{"formula": "O2 as a molecular interstitial in a low-density model of amorphous InGaZnO4 at 5.24 g/cm³", "case": "cavity-adjacent position occupied in the 0 charge state by spin-triplet O2, both O atoms uncoordinated by metal", "xc": "DD-PBE0", "remark": "a learned potential made the glass; not checked against measurements, and a related check on crystals missed; one site in one model", "effective correlation energy U [eV]": -0.93}